DFT results

At the r2SCAN+SOC level, Sc3Hf2N4(001) surface (space group C2/m, #12) (film 6.7 angstroms in thickness) shows a work function of 3.72 eV. According to r2SCAN meta-GGA, ZnSnSbBi(11-20) surface (space group R3m, #160) (film 6.8 angstroms in thickness) has a work function of 4.82 eV.